## gas-phase dissociative ionization e⁻ + SbCl2(OSiMe3) → SbCl2 + OSiMe3⁺ (rearranged) + 2 e⁻
B2GP-PLYP-D3(BJ)//ωB97X-D3(BJ) results
remark: not checked against measurements
thermochemical threshold at 0 K: 9.87 eV

## gas-phase dissociative electron attachment e⁻ + TeH(OtBu) → TeH⁻ + OtBu
B2GP-PLYP-D3(BJ)//ωB97X-D3(BJ) results
remark: not checked against measurements
thermochemical threshold at 0 K: 0.19 eV

## gas-phase dissociative electron attachment e⁻ + NiH(iPr-amd) → NiH⁻ + iPr-amd, iPr-amd: N,N'-diisopropylacetamidinato
PBE0-D3(BJ)//ωB97X-D3(BJ) results
remark: not checked against measurements; a ground state's spin is unsure
thermochemical threshold at 0 K: 2.55 eV

## gas-phase dissociative ionization e⁻ + SiCl3(hfac) → SiCl2(hfac) + Cl⁺ + 2 e⁻, hfac: hexafluoroacetylacetonato
r²SCAN-D4//ωB97X-D3(BJ) results
remark: not checked against measurements
thermochemical threshold at 0 K: 15.33 eV

## gas-phase dissociative ionization e⁻ + MnCp(CO)(NH3) → Mn(CO)(NH3) + Cp⁺ + 2 e⁻
PBE0-D3(BJ)//ωB97X-D3(BJ) results
remark: not checked against measurements; a ground state's spin is unsure
thermochemical threshold at 0 K: 11.53 eV

## gas-phase ion-pair formation e⁻ + Mo(CO)5(py) → Mo(CO)4(py)⁻ + CO⁺ + e⁻, py: pyridine
ωB97M-V//ωB97X-D3(BJ) results
remark: not checked against measurements
thermochemical threshold at 0 K: 14.71 eV

## gas-phase ion-pair formation e⁻ + InMe2(iBu) → InMe2⁻ + iBu⁺ (rearranged) + e⁻
CCSD(T)//ωB97X-D3(BJ) results
remark: not checked against measurements
thermochemical threshold at 0 K: 7.91 eV

## the gas-phase dissociative electron attachment e⁻ + PdCl2(tmeda) → PdCl2⁻ + tmeda, tmeda: tetramethylethylenediamine
PBE0-D3(BJ)//ωB97X-D3(BJ) results
remark: not checked against measurements
thermochemical threshold at 0 K: -0.86 eV

## the gas-phase dissociative ionization e⁻ + MoF5(hmds) → MoF5⁺ + hmds + 2 e⁻, hmds: bis(trimethylsilyl)amido
B2GP-PLYP-D3(BJ)//ωB97X-D3(BJ) results
remark: not checked against measurements
thermochemical threshold at 0 K: 12.86 eV

## gas-phase dissociative electron attachment e⁻ + InCl2(NMe3) → InCl2⁻ + NMe3
CCSD(T)//ωB97X-D3(BJ) results
remark: not checked against measurements
thermochemical threshold at 0 K: -2.14 eV

## gas-phase dissociative electron attachment e⁻ + Pt(CO)3(SMe2) → Pt(CO)3⁻ + Me2S
r²SCAN-D4//ωB97X-D3(BJ) results
remark: not checked against measurements
thermochemical threshold at 0 K: -1.03 eV

## gas-phase dissociative electron attachment e⁻ + CoMe(CO)3 → Co(CO)3⁻ + CH3
CCSD(T)//ωB97X-D3(BJ) results
remark: not checked against measurements; some of this molecule's thresholds have a large triples correction; a ground state's spin is unsure
thermochemical threshold at 0 K: -0.08 eV

## gas-phase dissociative electron attachment e⁻ + Ti(tBu)(OMe)3 → Ti(tBu)(OMe)2 + OCH3⁻
ωB97M-V//ωB97X-D3(BJ) results
remark: not checked against measurements
thermochemical threshold at 0 K: 2.88 eV

## gas-phase EI dissociative ionization Ge(C3H5)Cl3 + e⁻ → GeCl3 + C3H5⁺ + 2 e⁻
CCSD(T)//ωB97X-D3(BJ) results
remark: not checked against measurements
thermochemical threshold at 0 K: 10.90 eV

## acac⁻ loss channel PdF(acac) + e⁻ → PdF + acac⁻ for the isolated molecule, acac: acetylacetonato
r²SCAN-D4//ωB97X-D3(BJ) results
remark: not checked against measurements
thermochemical threshold at 0 K: 0.50 eV

## gas-phase TiF4⁺ production via e⁻ + TiF4(PH3) → TiF4⁺ + PH3 + 2e⁻
CCSD(T)//ωB97X-D3(BJ) results
remark: not checked against measurements; some of this molecule's thresholds have a large triples correction
thermochemical threshold at 0 K: 14.70 eV

## electron-impact fragmentation of NbCl5(PH3) gas into the cation NbCl4(PH3)⁺ and the atomic anion Cl⁻
CCSD(T)//ωB97X-D3(BJ) results
remark: not checked against measurements
thermochemical threshold at 0 K: 6.81 eV

## the gas-phase dissociative ionization e⁻ + YCp2(SiH3) → YCp2 + SiH3⁺ + 2 e⁻
r²SCAN-D4//ωB97X-D3(BJ) results
remark: not checked against measurements
thermochemical threshold at 0 K: 10.98 eV

## the gas-phase ion-pair formation e⁻ + SnCl2(NMe2) → SnCl2⁻ + NMe2⁺ (rearranged) + e⁻
CCSD(T)//ωB97X-D3(BJ) results
remark: not checked against measurements
thermochemical threshold at 0 K: 5.20 eV

## gas-phase dissociative ionization e⁻ + Mn(MeCp)(CO) → Mn(MeCp) + CO⁺ + 2 e⁻
CCSD(T)//ωB97X-D3(BJ) results
remark: not checked against measurements; spin-contaminated
thermochemical threshold at 0 K: 14.47 eV

## gas-phase Co(CO)(NO)⁺ production via e⁻ + Co(CO)(NO)(N2) → Co(CO)(NO)⁺ + N2 + 2e⁻
CCSD(T)//ωB97X-D3(BJ) results
remark: not checked against measurements; some of this molecule's thresholds have a large triples correction
thermochemical threshold at 0 K: 8.28 eV

## gas-phase ion-pair formation e⁻ + Pt(CO)3(SMe2) → Pt(CO)2(SMe2)⁻ + CO⁺ + e⁻
ωB97M-V//ωB97X-D3(BJ) results
remark: not checked against measurements
thermochemical threshold at 0 K: 14.53 eV

## gas-phase dissociative ionization e⁻ + Sc(NEtMe)2(OH) → Sc(NEtMe)(OH)⁺ + NEtMe + 2 e⁻
PBE0-D3(BJ)//ωB97X-D3(BJ) results
remark: not checked against measurements
thermochemical threshold at 0 K: 8.81 eV

## the gas-phase dissociative ionization e⁻ + Ti(CH2tBu)Cl3 → TiCl3 + CH2tBu⁺ (rearranged) + 2 e⁻
r²SCAN-D4//ωB97X-D3(BJ) results
remark: not checked against measurements
thermochemical threshold at 0 K: 8.67 eV

## the gas-phase dissociative electron attachment e⁻ + MnEt(CO)4 → MnEt(CO)3⁻ + CO
B2GP-PLYP-D3(BJ)//ωB97X-D3(BJ) results
remark: not checked against measurements; the double hybrid and the other functionals disagree; spin-contaminated
thermochemical threshold at 0 K: 1.16 eV

## gas-phase dissociative ionization e⁻ + ScCl2(OtBu) → ScCl2 + OtBu⁺ (rearranged) + 2 e⁻
ωB97M-V//ωB97X-D3(BJ) results
remark: not checked against measurements; unsure, as CCSD(T) disagrees
thermochemical threshold at 0 K: 10.94 eV

## gas-phase ion-pair formation e⁻ + Co(CO)2(NO)(SMe2) → Co(CO)2(SMe2)⁺ + NO⁻ + e⁻
B2GP-PLYP-D3(BJ)//ωB97X-D3(BJ) results
remark: not checked against measurements
thermochemical threshold at 0 K: 7.70 eV

## gas-phase dissociative electron attachment e⁻ + Te(tBu)Cl → Te(tBu) + Cl⁻
PBE0-D3(BJ)//ωB97X-D3(BJ) results
remark: not checked against measurements
thermochemical threshold at 0 K: -0.76 eV

## gas-phase dissociative electron attachment e⁻ + Co(iPr-amd)2 → Co(iPr-amd)⁻ + iPr-amd, iPr-amd: N,N'-diisopropylacetamidinato
B2GP-PLYP-D3(BJ)//ωB97X-D3(BJ) results
remark: not checked against measurements; a ground state's spin is unsure
thermochemical threshold at 0 K: 4.16 eV

## the gas-phase ion-pair formation e⁻ + HfCp(OMe) → HfCp⁺ + OCH3⁻ + e⁻
CCSD(T)//ωB97X-D3(BJ) results
remark: not checked against measurements; a ground state's spin is unsure
thermochemical threshold at 0 K: 9.87 eV

## gas-phase Fe(CO)4⁺ production via e⁻ + Fe(CO)4(N2) → Fe(CO)4⁺ + N2 + 2e⁻
ωB97M-V//ωB97X-D3(BJ) results
remark: far from the other functionals; the double hybrid and the other functionals disagree; a ground state's spin is unsure
thermochemical threshold at 0 K: 7.32 eV

## gas-phase ion-pair formation e⁻ + PMe2(NiPr2) → PMe(NiPr2)⁺ + CH3⁻ + e⁻
r²SCAN-D4//ωB97X-D3(BJ) results
remark: not checked against measurements
thermochemical threshold at 0 K: 8.80 eV